Computed values

compound, space group, system, functional, remark, result
TaV5W6, -, "slab model of the (001) surface, about 13 Å thick ({110} on the underlying cubic axes), with Ti for the outermost V", DFT (r2SCAN), -, electronic DOS in a window of about ±0.2 eV centered on the Fermi energy 0.900 states/eV per atom
Hf2PdSi2, "Immm, orthorhombic", -, DFT (r2SCAN), -, electronic DOS in a window of about ±0.2 eV centered on the Fermi energy 0.492 states/eV per atom
SrSn5, "Immm, orthorhombic", -, DFT (LDA), -, electronic DOS in a window of about ±0.2 eV centered on the Fermi energy 0.479 states/eV per atom
Au3Ag4, "C2/m, monoclinic", "(0 0 1)-oriented surface, 12.5 Å film", DFT (r2SCAN), doubtful, electronic DOS in a window of about ±0.2 eV centered on the Fermi energy 0.242 states/eV per atom
YInSn, "P3m1, trigonal", "(11-20)-oriented surface, 9.1 Å film", vdW-DF-cx, doubtful, electronic DOS in a window of about ±0.2 eV centered on the Fermi energy 0.278 states/eV per atom
Rh5Ni4, "I4/mmm, tetragonal", "(1 0 1)-oriented surface, 6.6 Å film", DFT-PBEsol, -, electronic DOS in a window of about ±0.2 eV centered on the Fermi energy 1.772 states/eV per atom; degree of spin polarisation around EF -2.29 %; largest atomic spin magnetic moment 0.507 Bohr magnetons
HfPd4Zn5, P4/mmm, "(110) surface, 6.5 Å film", DFT (r2SCAN), doubtful, electronic DOS in a window of about ±0.2 eV centered on the Fermi energy 0.383 states/eV per atom
Ti4RhPd, "P4/mmm, tetragonal", "(1 0 1)-oriented surface, 11.6 Å film", DFT (LDA), -, electronic DOS in a window of about ±0.2 eV centered on the Fermi energy 0.902 states/eV per atom
NiSe, P-3m1, "sheet, 2 layers", rVV10, -, electronic DOS in a window of about ±0.2 eV centered on the Fermi energy 0.965 states/eV per atom
Ti3Ir2Pt, -, "slab model of the (101) surface, about 11 Å thick ({301} on the underlying tetragonal axes)", DFT-PBEsol, -, electronic DOS in a window of about ±0.2 eV centered on the Fermi energy 0.979 states/eV per atom
Sc3Pd2, P4/mbm, -, MS1, -, electronic DOS in a window of about ±0.2 eV centered on the Fermi energy 0.859 states/eV per atom
Pt3Ni5, P4/mmm, "(110) surface, 3.8 Å film", DFT (r2SCAN), doubtful, electronic DOS in a window of about ±0.2 eV centered on the Fermi energy 1.044 states/eV per atom
MoAs2, "C2/m, monoclinic", "(1 1 0)-oriented surface, 12.1 Å film", DFT-PBEsol, -, electronic DOS in a window of about ±0.2 eV centered on the Fermi energy 0.578 states/eV per atom
Rh2NiGe, "Fm-3m, cubic", "(1 1 0)-oriented surface, 4.2 Å film", DFT (r2SCAN), -, electronic DOS in a window of about ±0.2 eV centered on the Fermi energy 0.719 states/eV per atom; largest atomic spin magnetic moment 1.179 Bohr magnetons
HfTaNb, I4mm, "(100) surface, 6.7 Å film", DFT-PBEsol, -, electronic DOS in a window of about ±0.2 eV centered on the Fermi energy 1.339 states/eV per atom
La, -, "slab model of the (0001) surface, about 15 Å thick", DFT (r2SCAN), -, electronic DOS in a window of about ±0.2 eV centered on the Fermi energy 2.331 states/eV per atom
LiMoOsAl, F-43m, "(110) surface, 8.5 Å film", r²SCAN+SOC, -, electronic DOS in a window of about ±0.2 eV centered on the Fermi energy 0.627 states/eV per atom
SrRh2Al2, "P4/nmm, tetragonal", "(1 0 0)-oriented surface, 8.6 Å film", DFT (r2SCAN), -, electronic DOS in a window of about ±0.2 eV centered on the Fermi energy 0.488 states/eV per atom
CaMgIn, "Pnma, orthorhombic", "(0 0 1)-oriented surface, 8.7 Å film", r²SCAN+SOC, -, electronic DOS in a window of about ±0.2 eV centered on the Fermi energy 0.841 states/eV per atom
ErTiGe, -, "slab model of the (001) surface, about 8 Å thick, with Y for the outermost Er", DFT-PBEsol, -, electronic DOS in a window of about ±0.2 eV centered on the Fermi energy 0.824 states/eV per atom
TiTa2NbMo4, "R-3m, rhombohedral", "(11-20)-oriented surface, 6.8 Å film", DFT-PBEsol, -, electronic DOS in a window of about ±0.2 eV centered on the Fermi energy 1.059 states/eV per atom
Ta3Ge2, "P4/mbm, tetragonal", "(1 0 0)-oriented surface, 3.4 Å film", r²SCAN+SOC, -, electronic DOS in a window of about ±0.2 eV centered on the Fermi energy 0.962 states/eV per atom
YMnSiN, -, "slab model of the (100) surface, about 7 Å thick (on the ordered crystal's own axes), with Co for the outermost Mn", hybrid DFT (HSE06), -, electronic DOS in a window of about ±0.2 eV centered on the Fermi energy 0.215 states/eV per atom; degree of spin polarisation around EF 52.10 %; largest atomic spin magnetic moment 3.135 Bohr magnetons
TaCrAlC, -, "slab model of the (10-10) surface, about 8 Å thick (on the ordered crystal's own axes), with Zr for the outermost Al", HISS, -, electronic DOS in a window of about ±0.2 eV centered on the Fermi energy 0.320 states/eV per atom; degree of spin polarisation around EF 2.21 %; largest atomic spin magnetic moment 3.009 Bohr magnetons